Calculated properties

Crystal	System	Theory	Remark	Mole fraction at the temperature giving a vapor pressure of 1 Torr
gaseous NbOCl3 in the saturated vapor over solid NbOCl3	structural motif: chains, space group: P$\bar{4}$21m, formula units per primitive cell: 4	r2SCAN-D4//rev-vdW-DF2	the same calculation in rev-vdW-DF2 missed its lab check on differences between like compounds; melting and decomposition are ignored; the crystal's vibrations may need more k-points	1
gaseous CuC9H20N3 in the saturated vapor over solid Cu2(iPr-guan)2	molecular crystal, space group C2221, 2 formula units per primitive cell	rev-vdW-DF2	this method missed its lab check on differences between like compounds; melting and decomposition are ignored; this method overstates metal-organics' vapor pressures, on average over tenfold; this functional's sublimation energies depend on the pseudopotentials	4e-20
gaseous Ga2(mmp)2(Me)4 in the saturated vapor over solid Ga2(mmp)2(Me)4	molecular crystal, sp. gr. P21/c, Z(primitive) = 2, assumed isotypic with the In analogue	rev-vdW-DF2	this method missed its lab check on differences between like compounds; melting and decomposition are ignored; this method overstates metal-organics' vapor pressures, on average over tenfold; this functional's sublimation energies depend on the pseudopotentials	0.99
gaseous Hf2Cl8 in the saturated vapor over solid HfCl4	chain structure, space group P2/c, 2 formula units per primitive cell	PBE0-D4//rev-vdW-DF2	the same calculation in rev-vdW-DF2 missed its lab check on differences between like compounds; melting and decomposition are ignored	7.5e-06
gaseous W2(O2CCF3)4 in the saturated vapor over solid W2(O2CCF3)4	molecules joined by long bonds, space group P-1, 1 formula unit per primitive cell, hypothetical packing copied from the Mo analogue	r2SCAN-D4//rev-vdW-DF2	the same calculation in rev-vdW-DF2 missed its lab check on differences between like compounds; melting and decomposition are ignored; this method overstates metal-organics' vapor pressures, on average over tenfold; a very soft mode may overstate the entropy and pressure	1
gaseous Hf2(NMe2)8 in the saturated vapor over solid Hf2(NMe2)8	molecular crystal, SG C2/c, 2 f.u./primitive cell	PBE0-D4//rev-vdW-DF2	the same calculation in rev-vdW-DF2 missed its lab check on differences between like compounds; melting and decomposition are ignored; this method overstates metal-organics' vapor pressures, on average over tenfold; a very soft mode may overstate the entropy and pressure	7.6e-12
gaseous GaC3H7S2 in the saturated vapor over solid Ga2(C2H4S2)2(Me)2 (C2H4S2 has SMILES [S-]CC[S-])	molecular crystal, space group P$\bar{1}$, Z = 1 in the primitive cell	r2SCAN-D4//rev-vdW-DF2	the same calculation in rev-vdW-DF2 missed its lab check on differences between like compounds; melting and decomposition are ignored; this method overstates metal-organics' vapor pressures, on average over tenfold; a free molecule has an imaginary mode	0.061
gaseous Al2(NHtBu)2Cl4 in the saturated vapor over solid Al2(NHtBu)2Cl4	molecular crystal, space group P21/c, 2 formula units per primitive cell, hypothetical packing copied from the Ga analogue	r2SCAN+rVV10//rev-vdW-DF2	the same calculation in rev-vdW-DF2 missed its lab check on differences between like compounds; melting and decomposition are ignored; a very soft mode may overstate the entropy and pressure	1
gaseous TiC6Cl2H14O2 in the saturated vapor over solid Ti2(OiPr)4Cl4	molecular crystal, SG P21/c, 2 f.u./primitive cell	r2SCAN+rVV10//rev-vdW-DF2	the same calculation in rev-vdW-DF2 missed its lab check on differences between like compounds; melting and decomposition are ignored; a very soft mode may overstate the entropy and pressure	1
gaseous Ta4F20 in the saturated vapor over solid Ta4F20	molecular crystal, space group C2/m, Z = 1 in the primitive cell	PBE0-D4//rev-vdW-DF2	the same calculation in rev-vdW-DF2 missed its lab check on differences between like compounds; melting and decomposition are ignored; a very soft mode may overstate the entropy and pressure	1
gaseous ZnC7H16O in the saturated vapor over solid Zn4(OCH2tBu)4(Et)4	molecular crystal, space group P42/n, 2 formula units per primitive cell	rev-vdW-DF2	this method missed its lab check on differences between like compounds; melting and decomposition are ignored; this method overstates metal-organics' vapor pressures, on average over tenfold; a very soft mode may overstate the entropy and pressure; this functional's sublimation energies depend on the pseudopotentials	0.99
gaseous AlC3Cl2H9OSi in the saturated vapor over solid Al2(OSiMe3)2Cl4	molecular crystal, SG P21/c, 2 f.u./primitive cell	PBE0-D4//rev-vdW-DF2	the same calculation in rev-vdW-DF2 missed its lab check on differences between like compounds; melting and decomposition are ignored; this method overstates metal-organics' vapor pressures, on average over tenfold	4.5e-15
gaseous InI3 in the saturated vapor over solid In2I6	molecular crystal, sp. gr. P21/c, Z(primitive) = 2, assumed isotypic with the Ga analogue	r2SCAN+rVV10//rev-vdW-DF2	the same calculation in rev-vdW-DF2 missed its lab check on differences between like compounds; melting and decomposition are ignored; the real compound may be bridged, and far less volatile	0.084
gaseous ZnC9H21NO in the saturated vapor over solid Zn2(C7H16NO)2(Et)2 (C7H16NO has SMILES CN(C)CCC(C)(C)[O-])	molecular crystal, space group P21/c, 2 formula units per primitive cell	PBE0-D4//rev-vdW-DF2	the same calculation in rev-vdW-DF2 missed its lab check on differences between like compounds; melting and decomposition are ignored; this method overstates metal-organics' vapor pressures, on average over tenfold	6.8e-07
gaseous GaBr3 in the saturated vapor over solid Ga2Br6	molecular crystal, SG P21/c, 2 f.u./primitive cell	r2SCAN+rVV10//rev-vdW-DF2	the same calculation in rev-vdW-DF2 missed its lab check on differences between like compounds; melting and decomposition are ignored; a very soft mode may overstate the entropy and pressure	0.046
gaseous GaC4Cl2H10NO in the saturated vapor over solid Ga2(dmae)2Cl4	molecular crystal, SG P21/c, 2 f.u./primitive cell	rev-vdW-DF2	this method missed its lab check on differences between like compounds; melting and decomposition are ignored; this method overstates metal-organics' vapor pressures, on average over tenfold; this functional's sublimation energies depend on the pseudopotentials	0.82